Formula	Space group	System	Method	Remark	Surface energy [J/m2]	experiment
diplatinum silicide (100)	I4/mmm	3.9-Å-thick slab	DFT-PBEsol	-	1.80	-
cubic silicon diphosphide (001)	-	11.4-Å-thick slab	PET-MAD-S 1.6 (machine-learned potential)	-	0.58	-
CdZn2S2Se	Imm2	(100) surface, 5.9 Å film	PET-OMAD-S (machine-learned potential)	-	0.45	-
AgPb	Pm-3m	(110) surface, 7.8 Å film	DFT-PBEsol	doubtful: it includes the strain energy of another functional's geometry	0.57	-
SrZrO<sub>2</sub> (11-20)	R3m	3.6-Å-thick slab	DFT-r2SCAN	-	0.48	-
Na2LiF3	P-3m1	(10-10) surface, 8.2 Å film	PET-MAD-S 1.6+D3(BJ) (machine-learned potential)	-	1.08	-
Si<sub>2</sub>CGe (11-20)	P3m1	8.6-Å-thick slab	DFT-PBEsol	-	0.33	-
wurtzite zinc telluride (10-10)	-	11.1-Å-thick slab	DFT-PBEsol	-	0.29	ZnTe (F-43m): surface energy 0.56 J/m² ((110) face, fracture energy, fracture experiments)
Mg<sub>3</sub>ZnO<sub>4</sub> (110)	P4/mmm	10.7-Å-thick slab	DFT-PBE	-	0.80	-
scandium dodecaboride (001)	Fm-3m	3.7-Å-thick slab	r2SCAN+rVV10	doubtful: it includes the strain energy of another functional's geometry	4.09	-
GaAl3O6	R-3	(11-20) surface, 9.8 Å film	WC	doubtful: it includes the strain energy of another functional's geometry	1.85	-
ZrPtSi (110)	F-43m	10.8-Å-thick slab	PET-OMat-S+D3(BJ) (machine-learned potential)	-	2.39	-
HfTiN<sub>2</sub> (110)	P4/mmm	6.6-Å-thick slab	MACE-MPA-0 (machine-learned potential)	-	1.34	-
CuPt-ordered GaAlAs<sub>2</sub> (11-20)	R3m	16.0-Å-thick slab	MACE-MPA-0 (machine-learned potential)	-	0.62	-
platinum(II) sulfide (101)	P4<sub>2</sub>/mmc	9.2-Å-thick slab	PET-MAD-S 1.6 (machine-learned potential)	-	1.09	-
B1 yttrium arsenide (001)	-	23.0-Å-thick slab	r2SCAN+rVV10	doubtful: it includes the strain energy of another functional's geometry	0.89	-